First-principles data

| Formula | Case | Theory | Remark | Result |
|---|---|---|---|---|
| RuAl(110) (clean surface) | surface Ru atom (bonded to 6 Al and 4 Ru, and to 2 C of the adsorbate; 0.2 Å above the adsorbate-free surface's top heavy atom; one of 2 alike) beside intact adsorbed aniline, coverage 1.00 per nm² | PBEsol ΔSCF on r2SCAN+rVV10 geometries | its lab check passed, but had no case like this; its calibration, in a metal, may not carry over | Ru 3d5/2 core-level binding energy relative to EF (calibrated against one experimental peak) 278.89 eV |
| reaction Mo((CH3)3CN)2* → Mo(CH3C(CH2)(CH3)N)((CH3)3CN)* + H* on Mo(321) | - | rev-vdW-DF2 | - | length of the breaking C-H bond in the transition state 1.54 angstrom; magnitude of the imaginary frequency at the transition state in the rigid-slab approximation 918 cm-1; total net Bader charge of the adsorbed species in the TS geometry -1.62 e; ZPE correction to the forward barrier -0.15 eV |
| the gas-phase dissociative ionization e⁻ + Hf(SiH3)4 → Hf(SiH3)3 + SiH3⁺ + 2 e⁻ | - | PBE0-D3(BJ)//ωB97X-D3(BJ) | not checked against measurements | thermochemical reaction threshold ΔE(0 K) 10.77 eV |
| aqueous [CoBr(H2O)5]⁺ | octahedral, quartet | ωB97M-V/SMD//B3LYP-D4 with no outer waters | - | HOMO level -9.234 eV; LUMO energy level (E_LUMO, potentially a diffuse state) 0.425 eV; continuum solvation energy -370.6 kJ/mol; magnitude of the dipole moment with the center of mass as origin 14.82 D |
| amorphous mixed oxide of indium, gallium and zinc in the atomic proportions 3:1:1 | mean spectrum of 8 random O atoms, defect-free, quenched sample 1, 1 eV broadening, energy scale calibrated to ZnO's measured peak | LAK with a full core hole on r2SCAN geometries | such values missed their lab check; a learned potential made the glass | leading-edge position of the O K-edge XAS at σ_abs = 0.25 Mb 531.74 eV; centre of gravity of the oxygen K-edge X-ray absorption spectrum over 528–548 eV 538.35 eV; location of the 1st of 2 maxima in the O K-edge absorption cross-section 534.3 eV; O K-edge absorption peak energy (2nd of 2 peaks) 546.1 eV |
| *Al(N(CH3)2)2 + *NiCl2 → *Al(N(CH3)2)2Cl + *NiCl step over the Al–Ni-terminated NiAl (110) facet | - | r2SCAN+rVV10//rev-vdW-DF2 | the same calculation in rev-vdW-DF2 missed its lab check; a lower minimum lies just before the saddle; the top lies below the separated reactants or products | E_act vs. separately adsorbed reactants -0.31 eV |
| a free-standing (11-20) film of 10 cation layers cut from wurtzite (P63mc) ZnO | with 1 HF taken up on each face per 29 Å² cell | r2SCAN+rVV10 | not checked against measurements | surface energy γ (mean of both faces, relative to the crystal and free HF at 0 K) 0.55 J/m2; E − E(bulk P63mc wurtzite + free HF) at 0 K 99.1 meV per cation; ΔE per adsorbed HF with respect to the clean film (negative when adsorption is favored) -1.460 eV |
| adsorbate-free (111) surface of CoSi2 with Si/Co/Si as its top three atomic layers | Si atom (in Cl2Si; bonded to 2 Cl, and to Co of the surface) of reacted SiCl4 (split into Cl2Si (on Co) and 2 × Cl (on Co and Si)), coverage 0.91 per nm² | PBEsol ΔSCF on r2SCAN+rVV10 geometries | its lab check passed, but had no case like this; other products may be lower | Si 2p3/2 core-level binding energy relative to EF (calibrated against one experimental peak) 101.16 eV; Si 2p3/2 chemical shift referenced to the substrate's own Si 2p3/2 line 1.59 eV |